{"formula": "bixbyite In2O3", "sg": "Ia-3", "case": "interstitial nitrogen atom, charge 0, spin 1/2, about C1 symmetry, nucleus: In with 6 O at 2.12 to 2.34 Å and 1 N at 2.13 Å, 2.13 Å from the atom with the most spin", "xc": "PBEsol on HSE06 geometries", "remark": "the isotropic part lacks core polarization", "¹¹⁵In isotropic hyperfine constant [MHz]": -83.3, "axial hyperfine parameter b for indium-115 (with A∥ = a + 2b) [MHz]": -1.16}
{"formula": "Ga1 In1 O4 Zn1", "sg": "P2/m", "case": "oxygen vacancy complexed with a zinc vacancy, Ga and Zn ordered in rows, charge +1, spin 1/2, on the O site with 2 Ga and 2 Zn at a mean 1.99 Å, about C1 symmetry, nucleus: In with 6 O at 2.13 to 2.23 Å, 2.22 Å from the atom with the most spin", "xc": "r²SCAN on HSE06 geometries", "remark": "the isotropic part lacks core polarization", "¹¹⁵In isotropic hyperfine constant [MHz]": -162, "axial hyperfine parameter b for indium-115 (with A∥ = a + 2b) [MHz]": 1.17}